Calculated properties

With r2SCAN, we obtain for Y12Co5Te [Immm] a ΔHf of -0.23 eV per atom. Calculations on Sr3BiN [#221] with r2SCAN+rVV10 yield a shear modulus of 41.6 GPa, a modulus of elasticity of 97.4 GPa, a Poisson's coefficient ν of 0.17, a mass density of 5.74 g/cm3, a B of 49.4 GPa and a universal elastic anisotropy index of 0.01.